Simulation summary

## dissociation of adsorbed O$_2$ into 2 O adatoms on Ru(0001) with C$_2$H$_5$ preadsorbed at 5.9 nm⁻², 1.02 nm² cell
r²SCAN+rVV10//rev-vdW-DF2 results
remark: the same calculation in rev-vdW-DF2 missed its lab check on clean surfaces' barriers; no saddle was found on the path; the top lies below the separated reactants or products
maximum of the proposed path's energy profile (separately adsorbed products set to zero): 4.20 eV